Crystal; Space group; System; Functional; Remark; Result
SiH3N(CH3)2* → N(CH3)2* + SiH3* on Si-precovered (14.4 nm⁻²) Ru/Si-terminated CsCl-type RuSi(110); -; 0.97 nm² cell; rev-vdW-DF2; "this method missed its lab check on clean surfaces' barriers; the surface itself rearranges"; reverse activation barrier from the separately adsorbed products 0.84 eV
wurtzite Zn0.67Mg0.33O:Si with 4.17% cation-site substitution and 4.17% of cation sites vacant for charge compensation; -; stress-free, one quasi-random Zn28Mg16Si2O48 cell; HSE06 on r2SCAN+rVV10 geometries; this method missed its lab check; calculated band gap (counting any defect levels) 2.97 eV
C; Fd-3m; Cr on C's site, charge -1, spin 1/2, about D2d symmetry, nucleus: C with 4 C at 1.50 to 1.56 Å, 2.57 Å from the atom with the most spin, mean of 8 alike; HSE; -; "¹³C Fermi contact term a 4.58 MHz; ¹³C anisotropic hyperfine parameter b (A∥ = a + 2b) 1.36 MHz; net unpaired spin inside the atomic Voronoi polyhedron 0.004 electrons; spin-up minus spin-down s occupation in the atom's PAW sphere 0.001 electrons; p-orbital spin population in the atom's PAW sphere 0.003 electrons"
Si(111):H (1 H per top Si) after H → Br exchange at 7.8 sites/nm²; -; recoil ejection of SiBr from the surface, kick along the outward normal to the group SiBr as a whole, which has 3 Si-Si bonds to the surface and whose Si lies 2.23 Å below the highest atom, 1.15 nm² cell at 0 K; r2SCAN+rVV10 on r2SCAN geometries; the same calculation in r2SCAN missed its lab check on differences between elements' cohesive energies; neutral SiBr removal energy at frozen geometry 6.40 eV